Calculated properties

Q: What does r2SCAN meta-GGA give for dilute-limit Si incorporation in β-W?
A: The heat of solution of Si on W's site is 0.14 eV, the heat of solution of Si on W's site at saturation is 0.62 eV and the change of volume by one atom of Si on W's site is -4.6 Å³.